Simulation summary

[SevenNet-0 (machine-learned potential)] ordered Ge0.5Sn0.5O2 [C2]: formation enthalpy = -1.49 eV per atom
[PBEsol+D3(BJ)] ordered AgAl0.5Ga0.5Te2 [I-4]: atomic volume = 28.8 Å3/atom